Computed values

formula & symmetry & theory & result \\
\hline
orthorhombic TiMoAl$_2$Si$_2$ & Amm2 & DFT-r2SCAN & volume 14.6 Å³ per atom \\
orthorhombic Sr$_2$Pt$_2$Al & Immm & DFT-r2SCAN & mean surface energy of the equilibrium shape 0.79 J/m²; share of the equilibrium shape on its main form of face 32 %; flatness of the equilibrium shape 1.26; elongation of the equilibrium shape 1.06; sphericity of the equilibrium shape 0.94; formation energy of a 5 nm particle -0.792 eV per atom \\
monoclinic Li$_4$Mg$_2$Mn$_2$Sc$_3$AlO$_{12}$ & C2 & r²SCAN+U & bulk modulus 147 GPa \\
rhombohedral NdSmAl$_2$O$_6$ & R32 & DFT-r2SCAN & shear modulus 125 GPa; Young's modulus 313 GPa \\
orthorhombic In$_3$GaSe$_3$(100) surface & Pnnm & r²SCAN+rVV10 & surface energy 0.43 J/m² \\
Ta11Se2S3 & C2/m & r²SCAN+rVV10 & shear modulus 69 GPa; Young's modulus 173 GPa \\
orthorhombic ZnGaAlO$_4$ & Imma & DFT-r2SCAN & density 5.43 g/cm³; energy above competing phases 8 meV/atom; cohesive energy 5.20 eV/atom \\
hexagonal NaHf$_2$N$_3$ & P6$_3$/mmc & DFT-r2SCAN & volume 12.6 Å³ per atom \\